Simulation summary

## rock-salt YP (Fm-3m)
DFT (r2SCAN) results
ω$_{max}$(Γ) without LO-TO splitting: 236 cm-1
wavenumber of the softest optical phonon: 236 cm-1
in-phase vibration frequency of Y and its periodic replicas: 120.2 cm-1

## PbSnTe$_{2}$ (R$\bar{3}$m, No. 166)
r2SCAN+rVV10 results
volume: 33 Å3/atom

## TaMoTe4 (Pmn21)
optB86b-vdW results
volume: 26 Å3/atom

## La$_{2}$GaGe$_{2}$ (C2/m, No. 12)
r2SCAN+rVV10 results
ΔH$_{f}$: -0.9 eV atom⁻¹

## MgHg$_{2}$Te$_{3}$ (Cc, No. 9)
DFT (r2SCAN) results
magnetic moment per atom: 0.0 μ_B/atom

## MgZrO$_{3}$ (magnesium zirconate) (R$\bar{3}$, No. 148), (01$\bar{1}$5) face
DFT (r2SCAN) results
E$_{surf}$: 1.3 J m⁻²

## pyrite-type zinc diselenide
r2SCAN+rVV10 results
volume: 21 Å3/atom

## monticellite (calcium magnesium orthosilicate) (Pnma, No. 62)
strained cells' levels (r2SCAN, without spin-orbit coupling) results
electron deformation potential: 3.6 eV

## ErVO$_{4}$ (erbium orthovanadate) (I4$_{1}$/amd, No. 141)
hybrid DFT (HSE06) results
remark: 4f levels left out
theoretical minimum direct band gap: 4.48 eV

## Pd$_{3}$Zn$_{4}$ (R$\bar{3}$, No. 148)
DFT (r2SCAN) results
ΔH$_{f}$: -0.5 eV atom⁻¹

## olivine-type lithium manganese arsenate
r2SCAN+U results
ΔH$_{f}$: -2.0 eV atom⁻¹

## (110)-oriented chalcopyrite AuInS$_{2}$ surface
DFT (r2SCAN) results
remark: perhaps lowered by a distortion
E$_{surf}$: 0.2 J m⁻²

## LiLuF$_{4}$ (lithium lutetium fluoride) (I4$_{1}$/a, No. 88), (213) face
DFT (r2SCAN) results
E$_{surf}$: 0.7 J m⁻²

## HfSnO4 (P2/c), temperature: 600, bands: hse06, doping: 19
r2SCAN's bands fitted to HSE06's (with spin-orbit coupling) results
E$_{g}$ used (HSE06+SOC, < 0 for band overlap): 5.26 eV

## monoclinic perovskite bismuth scandate
DFT (r2SCAN) results
lattice thermal conductivity κ$_{a}$ at 300 K from r2SCAN BTE calculations: 2.70 W m-1 K-1
κ$_{L}$ along b at 300 K (r2SCAN, phonon BTE): 2.25 W m-1 K-1
c-axis κ$_{lat}$ at 300 K from first-principles Boltzmann transport (r²SCAN): 2.30 W m-1 K-1
MFP below which phonons contribute 50% of κ$_{lat}$ at 300 K (r²SCAN, BTE): 11.5 nm
isotope-pure κ$_{ph}$ at T = 300 K, averaged over directions (BTE, r2SCAN): 2.47 W m-1 K-1
4-phonon to total scattering rate ratio for heat-carrying modes (phonon BTE, r2SCAN, 300 K): 15.3 %

## Mg3Hg2Se5 (I-4m2)
DFT (r2SCAN) results
remark: without LO-TO splitting
highest-frequency Γ mode without LO–TO splitting: 316 cm-1

## La$_{3}$As$_{2}$Se (Immm, No. 71)
DFT (r2SCAN) results
theoretical energy band gap: 0.0 eV

## LaYPd4 (Cmcm)
DFT (r2SCAN) results
electron-phonon resistivity at 300 K along the direction of highest conductivity: 15.82 micro-ohm cm

## Zn$_{3}$In$_{2}$Te$_{6}$ (R3, No. 146)
hybrid DFT (HSE06) results
theoretical minimum direct band gap: 1.58 eV
theoretical band gap including spin-orbit coupling: 1.30 eV
D$_{calc}$: 5.54 g/cm3
signed distance to the hull of all other phases (positive above): 17 meV per atom

## (2$\bar{1}$$\bar{1}$3)-oriented RhTi$_{3}$S$_{6}$ surface (R$\bar{3}$, No. 148)
DFT (r2SCAN) results
WF: 5.1 eV

## RbSn$_{3}$As$_{3}$ (Pnma, No. 62)
r2SCAN+rVV10 results
lattice thermal conductivity κ$_{a}$ at 300 K from r2SCAN BTE calculations: 0.89 W m-1 K-1
κ$_{L}$ along b at 300 K (r2SCAN, phonon BTE): 3.49 W m-1 K-1
c-axis κ$_{lat}$ at 300 K from first-principles Boltzmann transport (r²SCAN): 0.44 W m-1 K-1
MFP below which phonons contribute 50% of κ$_{lat}$ at 300 K (r²SCAN, BTE): 17.9 nm
isotope-pure κ$_{ph}$ at T = 300 K, averaged over directions (BTE, r2SCAN): 1.64 W m-1 K-1
4-phonon to total scattering rate ratio for heat-carrying modes (phonon BTE, r2SCAN, 300 K): 12.0 %

## CaYSi$_{2}$ (Pmmn, No. 59)
r2SCAN+rVV10 results
magnetic moment per atom: 0.0 μ_B/atom

## wurtzite zinc telluride (P6$_{3}$mc, No. 186), temperature: 600, bands: hse06, carriers: holes, doping: 19
phonons at Γ and the response to a field (r2SCAN+rVV10) results
static dielectric constant used in AMSET: 10.0
effective polar-optical-phonon (POP) energy: 26 meV

## Sc$_{2}$SeS$_{2}$ (Fddd, No. 70)
r2SCAN+rVV10 results
D$_{calc}$: 3.52 g/cm3
signed distance to the hull of all other phases (positive above): 1 meV per atom
cohesion energy: 5.59 eV atom⁻¹